Computed values

| Formula | Case | Functional | Remark | Result |
|---|---|---|---|---|
| F-43m 3C-SiC with Se impurities filling 6.25% of the C sites (N_Se = 3.0×10²¹ cm⁻³) | periodic dopants in the neutral charge state, lattice vectors of the r2SCAN-relaxed undoped host, spin-orbit effects omitted | LAK on r²SCAN geometries | not checked against measurements | Fermi level relative to the conduction band minimum in the rigid-band model of the undoped host with the same number of electrons 1.380 eV; electronic density of states at EF from the undoped band structure, rigidly filled with the same number of conduction electrons 8.2e+21 per eV per cm³ |
| cubic BN (F-43m) with S on 3.12% of the N sites (2.7×10²¹ cm⁻³) | periodic array of neutral dopants, at the undoped r2SCAN lattice, no spin-orbit coupling | DFT (r2SCAN) | not checked against measurements | penetration of the Fermi level into the conduction band 0.704 eV |
| ZnTe (F-43m) with Br on 6.25% of the Te sites (1.1×10²¹ cm⁻³) | periodic array of neutral dopants, at the undoped r2SCAN+rVV10 lattice, no spin-orbit coupling | HSE06 on r²SCAN geometries | not checked against measurements | Fermi level relative to the conduction band minimum in the rigid-band model of the undoped host with the same number of electrons 0.731 eV; electronic density of states at EF from the undoped band structure, rigidly filled with the same number of conduction electrons 7.1e+21 per eV per cm³ |
| Sb-doped rutile GeO2 (P42/mnm) with 4.17% of the Ge sites substituted (1.5×10²¹ cm⁻³) | periodic dopants in the neutral charge state, lattice vectors of the r2SCAN-relaxed undoped host, spin-orbit effects omitted | LAK on r²SCAN geometries | not checked against measurements | Fermi level relative to the conduction band minimum in the rigid-band model of the undoped host with the same number of electrons 1.263 eV; electronic density of states at EF from the undoped band structure, rigidly filled with the same number of conduction electrons 2.3e+21 per eV per cm³ |
| α-phase Ga2O3 (space group R-3c) with 3.12% of the Ga atoms replaced by Nb (1.3×10²¹ cm⁻³) | periodic dopants in the neutral charge state, lattice vectors of the r2SCAN-relaxed undoped host, spin-orbit effects omitted | DFT (r2SCAN) | not checked against measurements; dopant states pin the Fermi level, so the carrier count is an estimate | Fermi level relative to the conduction band minimum in the rigid-band model of the undoped host with the same number of electrons 0.384 eV; electronic density of states at EF from the undoped band structure, rigidly filled with the same number of conduction electrons 6.6e+20 per eV per cm³ |
| 3C-SiC (F-43m) with S on 1.56% of the Si sites (7.6×10²⁰ cm⁻³) | periodic array of neutral dopants, at the undoped r2SCAN lattice, site symmetry -43m, no spin-orbit coupling | DFT (r2SCAN) | not checked against measurements; another form is close in energy, and other methods may prefer it | Fermi level relative to the conduction band minimum in the rigid-band model of the undoped host with the same number of electrons 0.643 eV; electronic density of states at EF from the undoped band structure, rigidly filled with the same number of conduction electrons 4e+21 per eV per cm³ |
| tantalum-doped anatase TiO2 (I41/amd), 6.25% Ti-site substitution, 1.8×10²¹ cm⁻³ | periodic dopants in the neutral charge state, lattice vectors of the r2SCAN-relaxed undoped host, spin-orbit effects omitted | HSE06 on r²SCAN geometries | not checked against measurements | Fermi level relative to the conduction band minimum in the rigid-band model of the undoped host with the same number of electrons 0.495 eV; electronic density of states at EF from the undoped band structure, rigidly filled with the same number of conduction electrons 7.6e+21 per eV per cm³ |
| rhombohedral (R3m) InGaZnO4 in which 4% of the Ga is replaced by Si ([Si] = 4.9×10²⁰ cm⁻³) | non-SOC calculation, crystal with distinct Ga and Zn layers, ordered array of charge-neutral dopants, undoped lattice constants from r2SCAN | LAK on r²SCAN geometries | not checked against measurements | Fermi level relative to the conduction band minimum in the rigid-band model of the undoped host with the same number of electrons 0.762 eV; electronic density of states at EF from the undoped band structure, rigidly filled with the same number of conduction electrons 1.2e+21 per eV per cm³ |